First-principles data

formula & system & theory & remark & Bader charge of the reacting Mg atom at the transition state [e] & Bader charge of the reacting O atom at the transition state [e] & Bader charge of the reacting C atom at the transition state [e] & Bader charge of the reacting F atom at the transition state [e] \\
\hline
clean (100) facet of MgO & etch step CF4(g) → CF3 (on 1 Mg and 1 O) + F (on 1 Mg), with the surface's Mg-O parted (CF4 breaking its C-F bond), lateral cell size: 1.41 nm² & r2SCAN+rVV10 & charges from the smooth valence density & 1.68 & -1.36 & 2.11 & -0.61 \\